Calculated properties

According to PBEsol, AlGa2PSb2 in I-4m2 has a shear sound speed (polycrystalline) of 2.692 km/s and a Debye temperature derived from elastic moduli of 301.7 K.